Simulation summary

At the DFT-HSE06 level, Mg3Ca(10-10) surface (No. 194) (slab thickness = 11.7 Å) shows a theoretical band gap of 0.0 eV. At the r2SCAN+rVV10 level, a neutral vacant Ta site (site 2 of 2) in MoWTa2N4 (No. 156) (32-atom cell, μi = μi(pure element)) (remark: doubtful: it includes the strain energy of another functional's geometry) shows a defect formation energy of 1.0 eV. According to r2SCAN+SOC, a neutral native Nb interstitial in Nb10Si7 (No. 162) (34-atom supercell, Nb-rich conditions) has a defect formation energy of 3.1 eV. According to rVV10, a P dopant on a Se site (site 1 of 2) in Pt2TiS2Se4 (No. 164) (1 of 16 replaced) has an energy of substitution of 0.6 eV. According to PET-OMat-S (machine-learned potential), AlZr6As2 (No. 189) has a volume of 20 A^3/atom. At the OFR2 level, ZnCoZr (No. 189) shows a theoretical band gap of 0.0 eV. At the MS1 level, MnCoPtGa (F-43m) shows an electronic density of states near the Fermi level (within about 0.2 eV) of 0.255 states/eV per atom, an average band velocity magnitude at EF of 6.963 10⁵ m/s, a degree of spin polarisation around EF of 61.78 % and a maximum site-projected spin moment of 3.512 Bohr magnetons. According to DFT-HSE06, neutral antisite Bi on the La sublattice in BiLaO2Te (No. 107) (25-atom supercell) has a theoretical max. energy gap near EF of 1.399 eV and a theoretical HOMO-LUMO gap of 1.399 eV. According to PET-MAD-S 1.6 (machine-learned potential), Pd5Ag3Pt2Nb2 (No. 8) has a formation energy of -0.3 eV atom⁻¹. At the DFT-r2SCAN level, Mo2Nb(10-10) surface (No. 164) (slab thickness = 7.8 Å) shows an average distance from each atom to its closest neighbor of 2.630 Å, a film thickness measured between the outermost atomic centers of 6.299 Å and a minimum interatomic distance of 2.560 Å. According to DFT (LDA), tetragonal AgCsCl2(100) surface (slab thickness = 7.4 Å) has an electron affinity χ of 2.8 eV. At the r2SCAN+rVV10 level, a neutral vacant Ge site (site 4 of 14) in SnGe14Si (No. 160) (48-atom supercell) (remark: doubtful) shows a net spin magnetisation per cell of 0.000 Bohr magnetons. At the DFT (LDA) level, neutral interstitial H in AlCu5P (No. 123) (28-atom supercell) shows an electronic density of states near the Fermi level (within about 0.4 eV) of 0.274 states/eV per atom. According to MACE-MPA-0 (machine-learned potential), Cu4Sr3BaO8 (No. 8) has an incompressibility of 83 GPa. At the DFT-r2SCAN level, a neutral Ta vacancy in TaNbN2 (P-3m1) (36-atom cell) shows an electronic density of states near the Fermi level (within about 0.4 eV) of 0.325 states/eV per atom. According to DFT-PBEsol, the (111) surface of Sc2Rh6B (Fm-3m) (9.1 Å film) has an electronic density of states near the Fermi level (within about 0.2 eV) of 0.942 states/eV per atom.